{"compound": "Mo single atom + V_S(top) + V_S(bottom), nearest pair, in free-standing 1T-PtS₂ monolayer", "method": "rev-vdW-DF2 on r2SCAN+rVV10 geometries", "remark": "the same calculation in r2SCAN+rVV10 missed its lab check; includes a lasting relaxation of the sheet; the empty opening is metastable; a lower state that displaces an atom of the sheet isn't counted", "depth of the deepest binding site below the free-atom energy (positive if bound) [eV]": 4.92, "energy relative to an adatom on the pristine sheet at its deepest site [eV]": -2.14}
{"compound": "bare h-La₂O₃(0001)", "system": "surface O atom (bonded to 3 La, and to Mo of the adsorbate; 0.1 Å below the adsorbate-free surface's top heavy atom) beside the adsorbed product of the step MoO2Cl2 → MoO2Cl* + Cl*, coverage 0.83 per nm²", "method": "PBEsol ΔSCF on r2SCAN+rVV10 geometries", "remark": "its lab check passed, but had no case like this; the product may have lower forms; a little less sure, as it converged slowly", "BE(O 1s) relative to E_vac of the surface prior to adsorption (single-line experimental calibration) [eV]": 533.76}
{"compound": "gas-phase reaction SnMeF3 → SnMeF2 + F", "method": "PBE0-D3(BJ)", "initial-state Sn-F bond length for the ligand that is lost [angstrom]": 1.900, "total Wiberg-Mayer bond order to the leaving ligand": 0.62, "relaxed force constant of the cleaved bond, before cleavage [N/m]": 399, "total Bader charge of the departing ligand in the reactant complex [e]": -0.72, "unrelaxed electronic dissociation energy [kJ mol⁻¹]": 484}
{"compound": "single Bi atom on freestanding 1H-phase MoSe₂ monolayer with both Se atoms removed from each of two neighbouring columns", "system": "where it lands, in a periodic sheet of 77 atoms", "method": "r2SCAN+rVV10", "absolute HOMO level on the vacuum scale, atom side [eV]": -5.27, "bottom empty electronic level, measured from the vacuum level on the side where the atom sits [eV]": -4.89}
{"compound": "ZnInGaO4", "space_group": "R3m", "system": "Pt on Zn's site, ordered model, charge +2, 2 unpaired electrons, no free-carrier scattering, 1e20 defects/cm³", "method": "r2SCAN + T-matrix and Boltzmann transport", "remark": "this method missed its lab check on dopants that give free carriers; leaves out scattering by the defect's spin or reorientation; the real, disordered material conducts heat much less well", "mean inverse phonon lifetime at 0.5 THz from the defect mass difference alone [ns⁻¹]": 0.022, "mean inverse phonon lifetime at 1 THz from the defect mass difference alone [ns⁻¹]": 0.46, "mean inverse phonon lifetime at 1.5 THz from the defect mass difference alone [ns⁻¹]": 4.4, "mean inverse phonon lifetime at 2 THz from the defect mass difference alone [ns⁻¹]": 61, "mean inverse phonon lifetime at 3 THz from the defect mass difference alone [ns⁻¹]": 44, "mean inverse phonon lifetime at 4 THz from the defect mass difference alone [ns⁻¹]": 44}
{"compound": "a-Si₂N₂O slab carrying 1.7 NH₂, 3.4 OH and 3.4 NH per nm² of surface", "system": "etch step (*NH)2(*O)Si(OH) + H2O(g) → (*NH)(*O)Si(OH)2 + *NH2 (H2O breaking the Si-N back bond), at the Si that starts bonded to O at 1.62, O at 1.66, N at 1.70 and N at 1.73 Å, whose 1.73 Å bond breaks, 1.18 nm² cell", "method": "r2SCAN+rVV10", "remark": "not checked against measurements; its edge-sharing tetrahedra may be unusually reactive; one patch of a glass that a learned potential made; one site of one small amorphous model; the surface is metastable, as it has a lower form", "energy of the product state with respect to the non-interacting reactants [eV]": -0.96}
{"compound": "GaN (0001) face covered with adsorbed hydrogen", "system": "reaction Ga(CH3)3(g) + H* → Ga(CH3)2* + CH4(g) (exchange with a surface group; the molecule's C atom bonds to the surface group's H atom, and the rest of the molecule stays on the surface) at a surface Ga atom, H on three top atoms in four, 1.05 nm² cell", "method": "transition-state theory on HSE06-D3(BJ)//r2SCAN+rVV10", "remark": "not checked against measurements; other bonds change too", "log₁₀ of the rate of crossing the barrier from the gas, per free site, in s⁻¹, at p = 1 Torr and T = 700 °C": -5.2, "log₁₀ of the rate of crossing the barrier from the gas, per free site, in s⁻¹, at p = 1 Torr and T = 900 °C": -4.2, "log₁₀ of the rate of crossing the barrier from the gas, per free site, in s⁻¹, at p = 1 Torr and T = 1100 °C": -3.5}
{"compound": "amorphous HfO2 with 6.7 OH per nm²", "system": "reaction [C4H4N]* + HfCl4 → Cl* + [C4H4N]HfCl3 at a full inhibitor layer of pyrrole (bound by pyrrole + OH* → C4H4N* + H2O; 3.3 per nm²), 1.19 nm² cell, gas at 10 Pa", "method": "transition-state theory on r2SCAN+rVV10", "remark": "not checked against measurements; in the adsorbed product the ligand only bridges to the surface; one patch of a glass that a learned potential made; other bonds change too; with estimated vibrations", "E_a,des of the gaseous product at 250 °C (Arrhenius) [eV]": 0.83, "log10 of the frequency factor for desorption of the gaseous product in s⁻¹ at 250 °C": 19.3, "common logarithm of k_des in s⁻¹ for the volatile product at 250 °C": 11.3}
{"compound": "gas-phase dissociative ionization e⁻ + Ru(EtCp)(dmpd) → Ru(EtCp)⁺ + dmpd + 2 e⁻", "system": "dmpd: 2,4-dimethylpentadienyl", "method": "r2SCAN-D4//ωB97X-D3(BJ)", "remark": "not checked against measurements", "minimum energy thermochemically required for the reaction at 0 K [eV]": 10.62}
{"compound": "aqueous conversion of [CuBr(H2O)4]⁺ (square pyramidal, doublet) to [CuBr(H2O)3]⁺ (square planar, doublet)", "system": "balanced by liquid water", "method": "r2SCAN-D4/SMD//B3LYP-D4 with no outer waters", "remark": "not checked against measurements", "Gibbs energy change under standard-state conditions at 25 °C [kJ mol⁻¹]": 17.2}
{"compound": "one Re atom on free-standing monolayer h-BN with a 21.8° tilt boundary of pentagons and heptagons, with B-B bonds", "method": "RPBE on r2SCAN+rVV10 geometries", "remark": "not checked against measurements; assumes that the spin changes freely", "penetration barrier from above, relative to the landing site [eV]": 1.86, "permeation barrier through the sheet from the lower side, relative to the adsorption site where the atom lands [eV]": 1.50}
{"compound": "antipolar orthorhombic (Pbca) HfO2 with Ce on 12.5% of the cation sites, with the dopants clustered on neighbouring sites", "system": "stress-free, Hf28Ce4O64 cell", "method": "r2SCAN+rVV10", "remark": "not checked against measurements", "energy relative to the polar orthorhombic Pca2_1 phase [meV per formula unit]": -14.0}
{"compound": "non-crystalline In-Ga oxide of metal composition In:Ga = 1:1", "system": "Ga atom (bonded to 4 O; 3.45 Å from the defect) at interstitial H (charge +1; as a hydroxyl; nearest metals In at 2.6 Å, In at 2.7 Å, Ga at 2.8 Å, In at 2.8 Å and Ga at 2.9 Å)", "method": "HSE06 on r2SCAN geometries", "remark": "such values missed their lab check; a learned potential made the glass", "C_Q(⁷¹Ga) [MHz]": -7.1}
{"compound": "c-silicon", "system": "complex of interstitial H and a substitutional Au atom, charge -1, spin 1/2, about C1 symmetry", "method": "PBEsol on HSE06 geometries", "total gold spin population [electrons]": 0.14, "total hydrogen spin population [electrons]": 0.02, "total silicon spin population [electrons]": 0.84}
{"compound": "bilayer of WSSe (Se-W-S from the bottom) on MoSSe (Se-Mo-S from the bottom) in AbA CaC stacking", "system": "sites lettered from the bottom, anions in capitals, strained to a common lattice", "method": "HSE06-D3(BJ) on r2SCAN+rVV10 geometries", "remark": "not checked against measurements; sensitive to the layer spacing, which this method didn't relax", "ΔE relative to AbA BcB stacking [meV per unit cell]": -12.82}
{"compound": "F + Tc system (two neutral atoms in free space)", "system": "lowest electronic state found, relative to the separate atoms", "method": "scalar-relativistic r2SCAN", "remark": "not checked against measurements; r2SCAN's free Tc atom has a configuration that isn't the lowest in CCSD(T)", "interatomic potential at 1.4 Å [eV]": 1.648, "interatomic potential at 1.5 Å [eV]": -1.509, "interatomic potential at 1.6 Å [eV]": -3.273}
{"compound": "MoO₂Cl₂ adsorbed on Mo(110) with an O precoverage of 10.7 nm⁻²", "system": "1.12 nm² cell", "method": "RPBE//rev-vdW-DF2", "remark": "the same calculation in rev-vdW-DF2 missed its lab check on clean surfaces; the layer rearranges into a higher form than its reference, and a lower one may exist; an adsorbed state may be short-lived; it may split as it lands; the layer has a lower arrangement that the search missed", "adsorption energy (negative values indicate binding) [eV]": -0.52, "E_ads − E_ads(clean surface), positive if weaker [eV]": 2.36}
{"compound": "am-In₂O₃", "system": "O atom (neighbours In at 2.05 Å (which has 4 O), In at 2.07 Å (5 O), In at 2.08 Å (5 O)), defect-free, quenched sample 2, 1 eV broadening, energy scale calibrated to ZnO's measured peak", "method": "LAK with a full core hole on r2SCAN geometries", "remark": "such values missed their lab check; a learned potential made the glass", "X-ray absorption onset E_onset at the O K edge (0.25 Mb criterion) [eV]": 531.39, "intensity-weighted mean energy of the O K-edge absorption (528–548 eV) [eV]": 538.26, "O K-edge NEXAFS peak position (1st of 3) [eV]": 534.0, "energy of the 2nd of 3 peaks in the O K-edge XANES [eV]": 537.4, "oxygen K-edge NEXAFS peak position (3rd peak out of 3) [eV]": 539.4}
{"compound": "beta-gallium oxide", "space_group": "No. 12", "system": "substitutional C on the O site, on the O site with 3 Ga neighbours at a mean 1.87 Å, net spin 1 μB at charge +5 and 0 μB at charge +4", "method": "r2SCAN", "remark": "it has rearranged away from the named sites; the same atoms are lower as another defect; an unsure charge correction; one charge would lose its carrier to a band; such values missed their lab check", "Franck–Condon relaxation energy in charge state +4 after a vertical transition from charge state +5 [eV]": 2.10}
{"compound": "LaCo₂B₂", "space_group": "No. 139", "method": "r2SCAN", "lattice parameter a [angstrom]": 3.581, "c [angstrom]": 10.285, "measured": "a = 3.619 Å (298 K)"}
{"compound": "shandite Ni₃Sn₂S₂", "system": "r2SCAN structure", "method": "r2SCAN", "ρ₀λ product along a (constant mean free path approximation) [×10⁻¹⁶ Ω m²]": 16.4, "resistivity–mean free path product for transport along c, constant-λ approximation [×10⁻¹⁶ Ω m²]": 31.8, "ρλ (constant λ, from direction-averaged σ) [×10⁻¹⁶ Ω m²]": 19.5}
{"compound": "Cl⁺ elimination from Si(CF₃)Cl₂⁺ in vacuum to yield Si(CF₃)Cl", "method": "ωB97M-V//ωB97X-D3(BJ)", "remark": "not checked against measurements", "fragmentation energy at 0 K [eV]": 7.97}
{"compound": "wz-AlN:Ca,Hf with 16.7% Ca and 16.7% Hf as percentages of all cation sites", "system": "(0001) film at +1% biaxial strain, one quasi-random Al32Ca8Hf8N48 cell, single domain", "method": "r2SCAN+rVV10", "remark": "this method missed its lab check", "d33,f along the film normal [pm/V]": 9.57}
{"compound": "carbon (C)", "space_group": "No. 227", "system": "complex of interstitial H and a substitutional Ge atom, in its lowest form at each charge", "method": "HSE06", "relaxation volume in charge state +1 with the Fermi level at the valence band maximum [Å3]": 14.8, "relaxation volume of the defect with charge +1, electron chemical potential at the CBM [Å3]": 15.6, "lowest (most negative or least positive) strain derivative of the formation energy among defect orientations, (001) biaxial tension, charge state +1, Fermi level at the valence band maximum [meV/%]": -765, "max. slope of formation energy vs. (001) biaxial tensile strain across orientational variants of the defect, q = +1, E_F = VBM [meV/%]": -761, "lowest slope of formation energy vs. tensile strain among defect orientations, uniaxial stress along [110], charge +1, Fermi level at the valence band maximum [meV/%]": -444, "maximum strain derivative of the defect formation energy over orientations, uniaxial tension along [110], charge state +1, Fermi level at the VBM [meV/%]": -309}